First-principles data

compound & space group & case & method & remark & result \\
\hline
bare TiN(100) slab & - & full inhibitor layer of chlorotrimethylsilane (bound by SiMe3Cl → SiC3H9* + Cl*), in-plane cell area 1.78 nm², areal density of 2.2 molecules/nm² & RPBE//r2SCAN+rVV10 & r2SCAN+rVV10 missed its lab check on layers' densities and losses; its electronic state is in doubt & average energy change of the reaction per molecule 1.06 eV; reaction energy for refilling the vacancy left by the most weakly bound molecule 1.86 eV \\
amorphous MoO3, OH coverage 4.1 nm⁻² (native MoOx model) & - & trichloro(cyclopentadienyl)hafnium adsorbed, cell footprint 1.46 nm², gas pressure set to 10 Pa & transition-state theory on HSE06-D3(BJ)//r2SCAN+rVV10 & not checked against measurements; one patch of a glass that a learned potential made & log10 of the equilibrium fractional coverage by the intact molecule at 250 °C, ignoring reactions -6.7 \\
(101)-oriented α-cristobalite SiO2 with a single-silanol surface concentration of 4.9 × 10¹⁴ cm⁻² & - & C atom (in CH3Al; bonded to 3 H and Al) of the adsorbed product of the step O-AlMe2* + H → O-AlMe* + CH4 (earlier: AlMe3 monomer binds at O-H and loses Me as CH4), adsorbate coverage of 0.61 per nm² & r2SCAN on r2SCAN+rVV10 geometries & the product may have lower forms & ground-state q_Bader(C) -0.68 e; QTAIM charge of C in the presence of the core hole, including the hole's charge -1.35 e; adsorbate Bader electron gain in the core-hole state (overstates charge transfer) 0.13 \\
cubic PtAl & P213 & unsupported nanowire of diameter 0.87 nm with its axis along [100], made, 20 atoms per unit cell, composition Al10Pt10 & PBEsol on rescaled r2SCAN geometries & this method missed its lab check on elements' work functions & electron work function 4.71 eV \\